Sr₄SiIBr₃ (space group P-43m, no. 215), neutral point defect V_Br, 36-atom cell, μi = μi(pure element) by DFT-LDA => formation energy 3.5 eV
Mo₂S₃Se (space group P-3m1, no. 164), neutral point defect Moᵢ, 36-atom cell, μi = μi(pure element) by PBE+D3(BJ) => formation energy 3.2 eV
CoNiSi4 (space group R-3m), neutral Co vacancy, 24-atom cell, from the pure elements by PET-OMat-S (machine-learned potential) => formation energy 3.0 eV
quartz (silicon dioxide) (space group P3₁21, no. 152), neutral point defect Oᵢ, 27-atom supercell, O-rich conditions by r2SCAN meta-GGA (remark: doubtful: it includes the strain energy of another functional's geometry) => formation energy 2.2 eV
SrGa₂ (strontium digallide) (space group P6/mmm, no. 191), neutral point defect V_Sr, 24-atom supercell, Ga-rich conditions by MACE-MPA-0 (machine-learned potential) => formation energy 1.1 eV
Sc₂AsPO₈ (space group I-4m2, no. 119), neutral point defect P_As, 48-atom cell, μi = μi(pure element) by DFT (PBEsol) (remark: doubtful: it includes the strain energy of another functional's geometry) => formation energy -4.0 eV
GaBSb2 (space group P-4m2), neutral B interstitial, 64-atom cell, from the pure elements by DFT (PBE) => formation energy 2.0 eV
ZnSe (zinc(II) selenide), neutral point defect Znᵢ, 32-atom supercell, Se-rich conditions by DFT (PBE) => formation energy 4.0 eV
NbCu₃Se₃S (space group R3m, no. 160), neutral point defect V_S, 32-atom cell, μi = μi(pure element) by PW91 (remark: doubtful: it includes the strain energy of another functional's geometry) => formation energy 3.7 eV
Al₂CuRu (space group Cmmm, no. 65), neutral point defect Ru_Cu (next to 8 Al, 3 Cu and 3 Ru), 32-atom cell, μi = μi(pure element) by LAK (remark: doubtful: it includes the strain energy of another functional's geometry) => formation energy -1.1 eV
PtCs₂Cl₃F₃ (space group Fmm2, no. 42), neutral point defect V_Pt, 36-atom cell, μi = μi(pure element) by DFT (PBEsol) (remark: doubtful: the cell's symmetry or starting geometry may have kept it from a lower structure) => formation energy 4.5 eV
In3AlN4 (space group Pm), neutral Al-on-In antisite (site 2 of 3), 32-atom cell, from the pure elements by r2SCAN meta-GGA => formation energy -3.2 eV
Al₆NbTa (space group C2/m, no. 12), neutral point defect Ta_Al (next to 8 Al, 2 Nb and 2 Ta), 24-atom cell, μi = μi(pure element) by PET-MAD-S 1.6 (machine-learned potential) => formation energy 1.1 eV
zinc-blende GaAs (space group F-43m), neutral Ga interstitial, 32-atom cell, As-rich by PET-OMat-S+D3(BJ) (machine-learned potential) => formation energy 3.3 eV
W₂NbS₆, neutral point defect V_S (next to 2 Nb and 1 W) in a sheet, 27-atom cell, μi = μi(pure element) by DFT (PBEsol) => formation energy 3.0 eV
GeSb₂Se₂Te₂ (space group R-3m, no. 166), neutral point defect Se_Te, 28-atom cell, μi = μi(pure element) by LAK (remark: doubtful: it includes the strain energy of another functional's geometry) => formation energy -0.2 eV
CSi₇ (space group P1, no. 1), neutral point defect Si_C, 32-atom supercell at -0.75% equibiaxial strain in (001) of the ordered lattice, carbon-rich environment by DFT-LDA (remark: doubtful: it includes the strain energy of another functional's geometry) => formation energy -1.4 eV
SiGe₂N₄ (space group I-42d, no. 122), neutral point defect V_Si, 28-atom cell, μi = μi(pure element) by DFT-LDA (remark: doubtful: it includes the strain energy of another functional's geometry) => formation energy 11.2 eV
Ga₂In₃P₃Sb₂ (space group Cm, no. 8), neutral point defect Ga_In (next to 4 Sb), 30-atom cell, μi = μi(pure element) by revPBE (remark: doubtful: it includes the strain energy of another functional's geometry) => formation energy -0.4 eV
RuWSi (space group P31m, no. 157), neutral point defect V_W, 27-atom cell, μi = μi(pure element) by rev-vdW-DF2 (remark: doubtful: it includes the strain energy of another functional's geometry) => formation energy 1.3 eV
ZrHfSe₄, neutral point defect Hf_Zr in a sheet, 24-atom cell, μi = μi(pure element) by DFT (PBEsol) => formation energy 0.0 eV
Nb₂TaTiN₄ (space group P3m1, no. 156), neutral point defect V_N (next to 3 Nb and 3 Ta), 32-atom cell, μi = μi(pure element) by rev-vdW-DF2 (remark: doubtful: it includes the strain energy of another functional's geometry) => formation energy 4.6 eV
ZrHfS₄ (space group P-3m1, no. 164), neutral point defect V_S (next to 3 Hf), +1.5% biaxial (0001) strain, 24-atom supercell, elemental reference states by PBE+D3(BJ) => formation energy 4.4 eV
Ta₂HfC₃ (space group Immm, no. 71), neutral point defect V_Ta, 30-atom cell, μi = μi(pure element) by DFT-LDA => formation energy 5.8 eV